compound & symmetry & system & method & Be displacement from the ideal lattice site [Å] \\
\hline
ZnInGaO4 (indium gallium zinc oxide) & #160 & indium-site beryllium, ordered supercell, defect charge -1, Be displaced from the lattice site after relaxation & DFT (r2SCAN) & 0.82 \\
wurtzite aluminum nitride & #186 & aluminum-site beryllium, defect charge of -1 & DFT (r2SCAN) & 0.03 \\
3C-silicon carbide & #216 & silicon-site beryllium, q = -1, 1 unpaired spin & DFT (r2SCAN) & 0.23 \\